Simulation summary

Compound & Theory & Cubic unit-cell parameter at the HSE06 level [Å] & Lowest polar-mode frequency ω calculated with HSE06 [cm⁻¹, negative if imaginary] & HSE06 stabilization energy of the most favorable polar distortion [meV per formula unit] & P$_{s}$ at the well minimum (HSE06) [μC/cm²] & HSE06 effective charge Z* of the polar mode [e] \\
\hline
tetragonal perovskite BTO & HSE06 hybrid DFT & 3.977 & -245 & 56.5 & 49.1 & 9.59 \\